SnGeSi8C10 (space group Pm) / SCAN (remark: doubtful: it includes the strain energy of another functional's geometry) / ΔH_mix relative to SnSi4C5 (R3m) and GeSi4C5 (R3m): 1.081 meV per atom